First-principles data

When Ir-193 Moessbauer spectrometry of IrNiW2 (#47) is calculated with r2SCAN meta-GGA, the electric quadrupole splitting at the iridium nucleus is -1.88 mm/s, the Vzz(Ir) is -11.0 ×10²¹ V/m² and the iridium electric field gradient (EFG) asymmetry parameter is 0.84.